{"compound": "RbTlSnI4", "space_group": "I4mm", "method": "r²SCAN+rVV10", "hole mass (in the ab plane) [m_e]": 0.078}